formula & symmetry & theory & mean Se–neighbor distance (2 nearest neighbors) [Å] & mean S–neighbor distance (2 nearest neighbors) [Å] \\
\hline
monoclinic MgBe2Se2S & #9 & r²SCAN & 2.262 & 2.106 \\